We ran r2SCAN+rVV10 on AlCl3 adsorbed on a full inhibitor layer of butanethiol (bound by BuSH → C4H9S* + ½ H2; 6.1 per nm²) on bare (111) face of copper (1.48 nm² cell) and found that its shortest distance from the molecule's Al to an inhibitor's H is 2.07 Å, its height of the precursor's Al relative to the undisturbed layer's topmost non-H atom is 2.7 Å and its net QTAIM (Bader) charge of the adsorbed species is 0.00 e.